Simulation summary

The (100) face of monoclinic Ca1 Nb1 O4 (space group P2_1/c, #14) was studied in DFT-r2SCAN (remark: perhaps lowered by a distortion), where its surface energy σ equals 1.18 J/m^2. Within r²SCANh, monoclinic B1 In7 La24 O48 (space group Cm, #8) (no spin) is found to have a D_calc of 6.23 g/cm³. Interstitial B in Sr2Pd6Ge (space group C2/m) was studied in DFT-r2SCAN, where its single-atom boron binding energy in the host equals 0.06 eV, its lattice volume expansion due to a single boron interstitial equals 15.1 Å3 and its change in the cell's net magnetic moment due to a single boron interstitial equals 0.00 μ_B. Within DFT-r2SCAN, Cu_i in columbite-type MgV2O6 (remark: for that concentration alone, with the framework broken) is found to have a single-atom copper binding energy in the host of -1.52 eV. Within r²SCAN+rVV10, the (10-17) face of rhombohedral As1 O1 Y2 (space group R-3m, #166) is found to have an E_vac − EF of 2.89 eV. trigonal In2 Te1 (space group P-3m1, #164) was studied in DFT-r2SCAN, where its modulus of elasticity in shear equals 10 GPa and its modulus of elasticity equals 26 GPa. Within DFT-r2SCAN, tetragonal Ni2 Pt1 (space group I4_1/amd, #141) is found to have a net spin moment of 0.70 μ_B/atom. The (0001) face of hexagonal Ga2 La1 Rh3 (space group P6/mmm, #191) (sites: 2) was studied in RPA, on RPBE's structures, where its CO adsorption energy (RPA) equals -1.58 eV.